Simulation summary

ωB97X-D3(BJ) run on bimolecular oxidative-addition reaction between Ni(PF3)3(g) and H2(g) producing NiH2(PF3)3(g) finished: Hirshfeld charge on the Ni in the first reactant = -0.19 e, H-H distance (reacting bond in the second reactant) = 0.76 Å, H-H Mayer bond order (reacting bond in the second reactant) = 1.00